Compound	Symmetry	Case	Theory	Remark	E<sub>surf</sub> [J/m^2]
(01-15) rhombohedral ordered CdTe<sub>0.5</sub>Se<sub>0.5</sub> surface	R3m	-	r²SCAN	may be polar	0.40
(20-21) hexagonal ordered Hf<sub>0.5</sub>Zr<sub>0.5</sub>Ni<sub>3</sub> surface	P6<sub>3</sub>/mmc	no spin	r²SCAN	-	2.48
(001) triclinic Cu<sub>4</sub>O<sub>4</sub>N surface	P-1	-	r2SCAN+U+rVV10	-	0.12
(20-21) hexagonal Os<sub>2</sub>LaB<sub>2</sub> surface	P6<sub>2</sub>22	-	r2SCAN+rVV10	-	2.10
(11-22) hexagonal NaRb<sub>2</sub> surface	P6<sub>3</sub>/mmc	-	r2SCAN+rVV10	perhaps lowered by a distortion	0.10
(010) triclinic W<sub>11</sub>HfLu<sub>7</sub>SbO<sub>48</sub> surface	P1	-	r²SCAN	-	0.46
(021) orthorhombic Cr<sub>2</sub>GeO<sub>6</sub> surface	Pmn2<sub>1</sub>	-	r²SCAN	-	1.23
HfSnO4	P2/c	(110) surface	r²SCAN	-	1.49
(131) orthorhombic MoTiB<sub>3</sub> surface	Cmcm	-	r²SCAN	-	2.80
(001) monoclinic Hf<sub>2</sub>CsTe<sub>3</sub>Se surface	P2<sub>1</sub>/m	-	r2SCAN+rVV10	-	0.23
(001) orthorhombic MnMoNbZr<sub>3</sub>Ge<sub>3</sub> surface	Immm	-	r²SCAN	-	1.67
(120) orthorhombic zinc silicon phosphide surface	Pna2<sub>1</sub>	-	r²SCAN	-	0.87
(111) tetragonal Ga<sub>8</sub>CuLi<sub>7</sub>S<sub>16</sub> surface	P-4	-	r2SCAN+rVV10	-	0.73
(103) tetragonal Ni<sub>2</sub>LaSbP surface	P4/nmm	no spin	r²SCAN	-	1.08
(102) tetragonal PdRh<sub>3</sub>Fe<sub>2</sub> surface	P4/mmm	-	r²SCAN	-	2.25
Lu2Hf2O7	C2/m	(132) surface	r²SCAN	-	1.29
(10-10) hexagonal Al<sub>3</sub>IrLu<sub>2</sub> surface	P6<sub>3</sub>/mmc	-	r²SCAN	-	1.46
(110) orthorhombic AlNb surface	Cmmm	-	r²SCAN	-	2.29
(111) monoclinic Nb<sub>6</sub>O surface	C2/m	-	r²SCAN	-	2.58
(100) orthorhombic SiAs<sub>2</sub>O<sub>5</sub> surface	Cmc2<sub>1</sub>	-	r²SCAN	-	0.05
HgGaF5	C2/c	(11-2) surface	r2SCAN+rVV10	-	0.50
(20-3) monoclinic Al<sub>2</sub>GaZnSiN<sub>5</sub> surface	P2<sub>1</sub>	-	r²SCAN	-	2.20
Hf2PbC	P63/mmc	(0001) surface	r²SCAN	-	1.46
HfSe2S	P21/m	(102) surface	r2SCAN+rVV10	-	0.33